First-principles data

Q: What does PBE give for PdCo2 (space group P63/mmc)?
A: The mean density of states in a window of roughly ±0.2 eV centred on EF is 1.239 states/eV per atom, the spin polarization P close to the Fermi level is -79.68 % and the highest spin moment of any atom is 1.927 Bohr magnetons.